Calculated properties

Ac3BiS3 [R3c] by r2SCAN+rVV10 -> energy of formation -2.13 eV/atom
tetragonal ZrNbFe2Co2AlSn [P-4m2, No. 115], (112) facet by r2SCAN+rVV10 -> work function 4.44 eV
trigonal TiCoNi2Sb4 [P3m1, No. 156] by r2SCAN+rVV10 (remark: the magnetic order is undecided) -> net moment 0.12 μB/atom
Hf3Se4 [Pnnm] by r2SCAN+rVV10 -> net moment 0.00 μB/atom